Calculated properties

DFT-r2SCAN predicts that a Zn atom (bonded to 4 O; to 5 O without the defect; 3.49 Å from the defect) at interstitial H (charge -1; as a hydroxyl; nearest metals Ga at 2.4 Å, In at 2.6 Å, In at 2.6 Å, Zn at 3.0 Å and Ga at 3.2 Å) in melt-quenched amorphous InGaZnO$_4$ (quench rate 270 K/ps) (remark: such values missed their lab check; a learned potential made the glass; it may ionize in a larger cell; metals trap two of the electrons, and in HSE06 such forms are almost never as stable as charge +1; includes a lasting rearrangement of the glass) has a quadrupole coupling C_Q of ⁶⁷Zn of 35.0 MHz and a field-gradient asymmetry η of 0.36.